Simulation summary

HSE06 run on Au5AgPtCd (space group Immm) finished: volume per atom = 17 Å³/atom
r²SCAN run on Rb2CdF4 (space group I4/mmm) (remark: without LO-TO splitting) finished: top zone-centre optical mode = 429 cm-1
r²SCAN run on MoNb6In (space group Pm-3) finished: total EPC strength λ = 0.488, electronic mean free path at T = 300 K = 3.135 nm
HISS run on MoPt2Au2 (space group P-3m1), -1% uniaxial strain along [1-100] finished: D(E) averaged from about 0.2 eV below to about 0.2 eV above EF = 0.522 states/eV per atom, elastic strain energy = 1.518 meV/atom, σ_uniaxial (tensile > 0) = -2.768 GPa
LDA run on Ga3AuCa2 (space group Cm) (remark: doubtful: it includes the strain energy of another functional's geometry) finished: E_f = -0.7 eV atom⁻¹
r²SCAN run on Al4NbTi (space group F-43m) finished: polycrystalline Poisson's ratio ν (Hill average) = 0.194, aggregate compressional wave velocity VP = 7.958 km s⁻¹, polycrystalline transverse sound velocity = 4.904 km s⁻¹, elastic Debye temperature θD = 642.6 K
PBEsol run on In4AuNi (space group P4/mmm) finished: polycrystalline shear modulus in the Voigt-Reuss-Hill approximation = 31.91 GPa, E_Hill = 85.10 GPa, frequency of the highest optical mode at Γ in the computed cell = 187.5 cm-1, polycrystalline Poisson's ratio ν (Hill average) = 0.333, aggregate compressional wave velocity VP = 3.692 km s⁻¹, polycrystalline transverse sound velocity = 1.846 km s⁻¹
PBEsol run on Zn3Ru6TaZr2 (space group Cmmm) finished: calculated bandgap = 0.0 eV
PET-MAD-S 1.6 (machine-learned potential) run on IrLaAs (space group I41md), -1% biaxial strain in the (100) plane finished: elastic strain energy = 2.312 meV/atom, average in-plane stress (tensile positive) = -1.687 GPa
PBEsol run on TaScMg (space group I4mm) finished: volume per atom = 20 Å³/atom
PBEsol+DMFT run on ScSbNi2O6 (space group R3), -1% biaxial strain in the (11-20) plane (remark: not the ground state) finished: calculated bandgap = 4.0 eV
r²SCAN run on Pd2SiGe2 (space group Cm) finished: D(E) averaged from about 0.2 eV below to about 0.2 eV above EF = 0.377 states/eV per atom
PBEsol run on GaAl3Fe2 (space group C2) finished: volume per atom = 13 Å³/atom
PET-MAD-S 1.6 (machine-learned potential) run on TaRuPtPd (space group Pmmm) finished: lowest zone-center optical phonon frequency (negative if imaginary) = 92.41 cm-1
LDA (VWN) run on Si3Ge2Sn (space group I-4m2), -1.2% uniaxial strain along [001] (remark: doubtful: the gap is so narrow that the bands may be crossed or inverted) finished: calculated bandgap = 0.1 eV
PBEsol+DMFT run on MoHfB4 (space group P6/mmm) finished: long-time d-shell moment in the paramagnet (maximum over sites) = 0.141 μB, largest unscreened (instantaneous) d-shell local moment = 1.743 μB, ratio of the quasiparticle effective mass to the band mass = 1.082
HSE06+D3(BJ) run on tantalum disulphide (TaS2) (space group R-3m), -1.6% biaxial strain in the (0001) plane finished: D(E) averaged from about 0.2 eV below to about 0.2 eV above EF = 0.366 states/eV per atom, mean carrier speed at the Fermi energy = 6.982 10⁵ m/s, elastic strain energy = 7.317 meV/atom, average in-plane stress (tensile positive) = -4.032 GPa
r2SCAN+D4 run on AgCs2As (space group Cmcm), +4.5% biaxial strain in the (001) plane finished: elastic strain energy = 13.68 meV/atom, average in-plane stress (tensile positive) = 1.217 GPa
r²SCAN run on Zn3Zr (space group P63/mmc) finished: phonon-limited basal-plane resistivity at 300 K = 31.80 μΩ-cm, phonon-limited resistivity along the c axis at 300 K = 35.70 μΩ-cm, total EPC strength λ = 0.467, electronic mean free path at T = 300 K = 5.314 nm
r²SCAN run on Ga2CuLiSe4 (space group I-42m) finished: volume per atom = 22 Å³/atom
r²SCAN run on CsKZrF6 (space group P312) finished: lowest zone-center optical phonon frequency (negative if imaginary) = 14.68 cm-1, average high-frequency dielectric constant = 1.872, mean long-wavelength refractive index = 1.368, birefringence (ne − no) = -0.020
HSE06 run on NaGaTe2 (space group I4/mcm) finished: E_f = -0.7 eV atom⁻¹
LDA run on Ga2In5N3As4 (space group R3m) finished: D(E) averaged from about 0.4 eV below to about 0.4 eV above EF = 0.152 states/eV per atom
HLE17 run on NbSc2SiO7 (space group Cm), on the lattice of Sc2NbVO7 (remark: doubtful: a missing or small moment may come from starting with too little spin, or none) finished: D(E) averaged from about 0.4 eV below to about 0.4 eV above EF = 0.443 states/eV per atom